{"formula": "KRb3S4Se", "sg": "R3m", "xc": "PBE", "remark": "doubtful: the cell and its end members may not have kept one structure", "mixing energy relative to Rb4SeS4 and K4SeS4 in the P-43m structure [meV per atom]": 2.545}